[DFT-r2SCAN] Cu2Ag3Sn [Cmmm]: ΔEf = 0.12 eV/atom